DFT results

Calculations on the (210) ordered CdTe0.875Se0.125 surface in F-43m with r²SCAN+rVV10 yield a surface energy γ of 0.57 J/m². With r²SCAN+rVV10, we obtain for LuTiN2 in P4/nmm a net magnetic moment μ of 0.00 μB per atom. With r²SCANh, of the electrons alone, at long wavelengths, we obtain for CsGaHf2O6 in Immm a double refraction of 0.161 and an optical index n of 1.800. With r2SCAN, we obtain for CuAu2TaSe4 in P-42m a V/N of 26.1 Å³ per atom.